{"compound": "MgVCo2", "space_group": "No. 123", "method": "DFT-r2SCAN", "cell volume per atom [Å³/atom]": 13}
{"compound": "Cr2FeB2", "space_group": "No. 71", "method": "DFT-r2SCAN", "ε2 at 0.5 eV excluding the intraband (Drude) term": 69, "ε2 at 0.75 eV excluding the intraband (Drude) term": 49, "ε2 at 1 eV excluding the intraband (Drude) term": 38, "ε2 at 1.25 eV excluding the intraband (Drude) term": 30, "ε2 at 1.5 eV excluding the intraband (Drude) term": 29, "ε2 at 2 eV excluding the intraband (Drude) term": 26}
{"compound": "C10H18CdN4O8", "space_group": "No. 12", "method": "r2SCAN+rVV10", "mh* along b [m0]": 1.9, "hole mass 4° off the bc-plane normal [m0]": 29}
{"compound": "YPd3", "space_group": "No. 194", "method": "DFT-r2SCAN", "ρλ along the worst axis [×10⁻¹⁶ Ω m²]": 26.2}